Calculated properties

With vdW-DF2, we obtain for orthorhombic Be2Cd3SSe4 (Imm2, #44) a hole eff. mass (directional harmonic avg.) of 0.844 mₑ. Calculations on monoclinic Li2PbGeTe2SSe (Cm, #8) with PBEsol yield a hole eff. mass (directional harmonic avg.) of 0.493 mₑ, a Hill-averaged shear modulus G_H of 12.50 GPa, a Young's modulus (Voigt–Reuss–Hill average) of 31.19 GPa, a largest normal-mode wavenumber at the simulation cell's Brillouin-zone center of 358.6 cm⁻¹, an enthalpy of mixing ΔH_mix from the Cm end members Li2PbGeS3Se and Li2PbGeTe3Se of 6.735 meV/atom and a ν_H of 0.247. Calculations on monoclinic Ca2Zn2SeTe3 (Cm, #8) with r2SCAN yield a hole eff. mass (directional harmonic avg.) of 0.707 mₑ. Calculations on rhombohedral MgCdSi2S6 (R3, #146) with r2SCAN yield a hole eff. mass (directional harmonic avg.) of 0.698 mₑ, a largest normal-mode wavenumber at the simulation cell's Brillouin-zone center of 454.4 cm⁻¹ and an enthalpy of mixing ΔH_mix from the R-3 end members MgSiS3 and CdSiS3 of 3.889 meV/atom. Calculations on monoclinic Cs4Ca2TeS3 (Cm, #8) with r2SCAN yield a hole eff. mass (directional harmonic avg.) of 1.397 mₑ, a largest normal-mode wavenumber at the simulation cell's Brillouin-zone center of 300.4 cm⁻¹ and an enthalpy of mixing ΔH_mix from the Ibam end members Cs2CaTe2 and Cs2CaS2 of 5.258 meV/atom. Calculations on orthorhombic Ga3AlSbAs3 (Pmm2, #25) with AM05 (remark: doubtful: the gap is so narrow that the bands may be inverted) yield a hole eff. mass (directional harmonic avg.) of 0.073 mₑ. With SOGGA11, we obtain for monoclinic Na2PdO3 (C2/m, #12) (remark: doubtful) a hole eff. mass (directional harmonic avg.) of 2.263 mₑ. With TASK, we obtain for monoclinic Tl2TeSeO6F2 (Pm, #6) a hole eff. mass (directional harmonic avg.) of 1.468 mₑ. Calculations on rhombohedral Al4GaPAs4 (R3m, #160) with BEEF-vdW yield a hole eff. mass (directional harmonic avg.) of 0.209 mₑ. Calculations on MgBi2O6 (C2/m) with HSE06 (remark: doubtful) yield a hole eff. mass (directional harmonic avg.) of 3.069 mₑ. With vdW-DF-cx, we obtain for rhombohedral Mg2CdZn2S5 (R3m, #160) a hole eff. mass (directional harmonic avg.) of 0.597 mₑ. Calculations on rhombohedral CdAlSbSe (R3m, #160) with MN15-L yield a hole eff. mass (directional harmonic avg.) of 0.250 mₑ. With vdW-DF3-opt2, we obtain for rhombohedral Ag3AuS2 (R32, #155) a hole eff. mass (directional harmonic avg.) of 0.849 mₑ. Calculations on Na2In2S3Se (C2) with rev-vdW-DF2 yield a hole eff. mass (directional harmonic avg.) of 0.615 mₑ. With MVS, we obtain for tetragonal SnGe3S8 (P-4, #81) (remark: doubtful) a hole eff. mass (directional harmonic avg.) of 0.697 mₑ. With r2SCAN, we obtain for monoclinic Cd2As2O7 (C2/c, #15) (remark: doubtful) a hole eff. mass (directional harmonic avg.) of 1.577 mₑ. Calculations on monoclinic Mg2HgZnTe3S (Cm, #8) with r2SCAN yield a hole eff. mass (directional harmonic avg.) of 0.391 mₑ, a largest normal-mode wavenumber at the simulation cell's Brillouin-zone center of 329.3 cm⁻¹ and an enthalpy of mixing ΔH_mix from the I-42m end members Mg2HgZnS4 and Mg2HgZnTe4 of 19.21 meV/atom. Calculations on orthorhombic Li3VSe2Te2 (Cmm2, #35) with PBEsol yield a hole eff. mass (directional harmonic avg.) of 1.016 mₑ, a Hill-averaged shear modulus G_H of 3.11 GPa, a Young's modulus (Voigt–Reuss–Hill average) of 8.39 GPa, a ν_H of 0.349 and a longitudinal sound speed in the polycrystalline material of 2.021 km s⁻¹. Calculations on orthorhombic BeCdSe2 (Pmn2_1, #31) with HISS+SOC (remark: doubtful) yield a hole eff. mass (directional harmonic avg.) of 0.415 mₑ. Calculations on cubic Cs2CdGeCl6 (Fm-3m, #225) with mBJ yield a hole eff. mass (directional harmonic avg.) of 0.762 mₑ. With r2SCAN-L, we obtain for rhombohedral K2BaW2O8 (R-3m, #166) (remark: doubtful) a hole eff. mass (directional harmonic avg.) of 3.990 mₑ. With PBEsol, we obtain for rhombohedral In5Ga2P7 (R3m, #160) a hole eff. mass (directional harmonic avg.) of 0.154 mₑ, a Hill-averaged shear modulus G_H of 35.75 GPa, a Young's modulus (Voigt–Reuss–Hill average) of 91.69 GPa, a single-crystal elastic constant C11 of 122.9 GPa and a single-crystal elastic constant C12 of 45.12 GPa. Calculations on tetragonal NaAgMgSiTe4 (I-4, #82) with TASK yield a hole eff. mass (directional harmonic avg.) of 0.825 mₑ. With PBEsol, we obtain for tetragonal Ba4CdTe5 (I4/mmm, #139) a hole eff. mass (directional harmonic avg.) of 0.553 mₑ, a Hill-averaged shear modulus G_H of 16.16 GPa, a Young's modulus (Voigt–Reuss–Hill average) of 41.62 GPa, a single-crystal elastic constant C11 of 53.11 GPa and a single-crystal elastic constant C12 of 30.81 GPa. Calculations on tetragonal LiGaSnS4 (I-4, #82) with r2SCAN+SOC yield a hole eff. mass (directional harmonic avg.) of 0.741 mₑ. Calculations on trigonal CaGeSeO6 (P312, #149) with HISS+SOC (remark: doubtful) yield a hole eff. mass (directional harmonic avg.) of 4.370 mₑ. Calculations on cubic NaCaP (F-43m, #216) with r2SCAN (remark: doubtful) yield a hole eff. mass (directional harmonic avg.) of 3.313 mₑ. With LDA+U, we obtain for SrPbV2O8 (P-3) (remark: doubtful) a hole eff. mass (directional harmonic avg.) of 2.960 mₑ. Calculations on monoclinic LaAlS2 (P2_1/m, #11) with PBEsol yield a hole eff. mass (directional harmonic avg.) of 0.781 mₑ, a Hill-averaged shear modulus G_H of 45.40 GPa, a Young's modulus (Voigt–Reuss–Hill average) of 112.0 GPa, a largest normal-mode wavenumber at the simulation cell's Brillouin-zone center of 404.6 cm⁻¹, a ν_H of 0.234 and a longitudinal sound speed in the polycrystalline material of 5.327 km s⁻¹. With r2SCAN+D3(BJ)-ATM, we obtain for tetragonal BaGa2O4 (I4_1/a, #88) (remark: doubtful) a hole eff. mass (directional harmonic avg.) of 1.048 mₑ. With PBEsol, we obtain for orthorhombic Cs3RbAuBr3 (Amm2, #38) (remark: doubtful) a hole eff. mass (directional harmonic avg.) of 2.047 mₑ. With WC, we obtain for hexagonal LaLuO3 (P-6m2, #187) a hole eff. mass (directional harmonic avg.) of 1.697 mₑ.